DFT results

trigonal intermetallic CaMgZn2Al2 (space group P-3m1, No. 164) was studied in WC, where its V/N equals 19.5 Å³/atom. Within DFT (PBEsol), trigonal SrInSnH (strontium indium tin hydride) (space group P3m1, No. 156) is found to have an effective mass of electrons of 0.18 m_e. orthorhombic K3BiSe4 (potassium bismuth selenide) (space group Cmmm, No. 65) was studied in r2SCAN meta-GGA, where its arithmetic mean of the Voigt and Reuss shear moduli equals 11.41 GPa, its VRH Young's modulus equals 29.51 GPa, its Poisson's ratio from the Hill-averaged bulk and shear moduli equals 0.294, its speed of sound (longitudinal, polycrystalline) equals 3.057 km/s, its v_t (polycrystal) equals 1.652 km/s and its Debye temperature Θ_D from the average sound velocity equals 173.1 K. tetragonal Fr2SbIBr4 (space group I4mm, No. 107) was studied in HSE06 hybrid DFT, where its min. optical phonon freq. at Γ (imag. as negative) equals 23.91 cm⁻¹.